First-principles data

orthorhombic C1 N1 Nb2 [Pmmn], (010) surface, 8.8-Å-thick slab by r2SCAN+rVV10 -> work function Φ 3.26 eV